Simulation summary

compound & symmetry & case & method & remark & result \\
\hline
alpha-silicon nitride & No. 159 & substitutional Hf impurity at the Si site, on the 6c site with 4 N neighbours at a mean 1.74 Å & DD-RSH-CAM & this charge state isn't settled & closest hafnium–nitrogen distance, charge state -2 2.02 angstrom; off-center displacement of Hf (charge state -2) 0.25 angstrom; closest hafnium–nitrogen distance, charge state -3 2.05 angstrom; off-center displacement of Hf (charge state -3) 0.33 angstrom; closest hafnium–nitrogen distance, charge state -4 2.09 angstrom; off-center displacement of Hf (charge state -4) 0.56 angstrom \\
indium(III) nitride & - & substitutional Hf impurity at the In site & r²SCAN & - & closest hafnium–nitrogen distance, charge state +1 2.07 angstrom; off-center displacement of Hf (charge state +1) 0.02 angstrom \\